Calculated properties

CH3 adsorbed on Mo(110) precovered with 7.1 CO per nm², 1.12 nm² cell by rev-vdW-DF2 => shortest C–Mo bond length between adsorbate and surface 2.29 angstrom, longest C-H bond length in the adsorbate 1.13 angstrom